First-principles data

HSE06 gives orthorhombic ScAsS3 in Pnma, no. 62 an electronic permittivity of 6.93, a refractive index of 2.63, a birefringence of 0.398, a reflectance below the gap of 0.202 and an electronic polarisability of 17.6 Å³ per formula unit.
r²SCAN+U and PBEsol+U gives A-site-ordered perovskite YCu3Fe4O12 a strongest infrared line of 498 cm-1, a strongest infrared line's intensity of 11643 km/mol, a total infrared intensity of 19569 km/mol and a highest polar longitudinal frequency of 611 cm-1.
HSE06 gives the P 2p3/2 core level of Sn4(C2O4)(PO4)2 in P21/c a binding energy from the valence band top of 131.46 eV.
r2SCAN predicts that greenockite (CdS) has a band edge's slope at 300 K (conduction edge at a fixed lattice) of -0.25 meV/K, a band edge's zero point shift (conduction edge at a fixed lattice) of -36 meV and a band edge's shift at 300 K (conduction edge at a fixed lattice) of -93 meV.
r²SCAN+SOC predicts that free holes in cubic Li2AuTl in F-43m, no. 216 (remark: The undoped crystal's own electrons and holes change the coefficient by 10 μV/K or more up to 10²¹ per cm³ at 300 K, up to 10²¹ at 600 K and up to 10²¹ at 900 K, and the second set's often at heavier doping and lower temperature too. Those values, of which some even have their sign reversed, hang on the overlap, and on giving electrons and holes the same relaxation time. r2SCAN can close a real gap. HSE06 gives these bands no gap) has a Seebeck coefficient at 300 K (doping 1e+18 per cm³) of 0 μV/K, a Seebeck coefficient at 300 K (doping 1e+19 per cm³) of 0 μV/K, a Seebeck coefficient at 300 K (doping 1e+20 per cm³) of 0 μV/K and a Seebeck coefficient at 300 K (doping 1e+21 per cm³) of -1 μV/K.
r²SCAN+SOC gives conduction electrons in monoclinic UO2(H2AsO4)2·H2O in C2/c, no. 15 (remark: The electrons are so heavy that they may hop rather than move in bands, which the calculation assumes) a highest power factor over relaxation time (300 K) of 0.34 ×10¹⁰ W/(m K² s), a highest power factor over relaxation time (600 K) of 0.20 ×10¹⁰ W/(m K² s) and a highest power factor over relaxation time (900 K) of 0.14 ×10¹⁰ W/(m K² s).
r2SCAN gives hexagonal BaSrNi2O6 in P-6m2, no. 187 (remark: signs depend on the cell's orientation) a second-harmonic coefficient (d22) of -0.45 pm/V.
r2SCAN predicts that Zr2FePtSb2 in I-42d has a rms displacement at 298 K (Zr, c) of 0.064 Å, a rms displacement at 298 K (Zr, perpendicular to c) of 0.064 Å, a rms displacement at 298 K (Fe, c) of 0.064 Å, a rms displacement at 298 K (Fe, perpendicular to c) of 0.065 Å, a rms displacement at 298 K (Pt, c) of 0.064 Å and a rms displacement at 298 K (Pt, perpendicular to c) of 0.063 Å.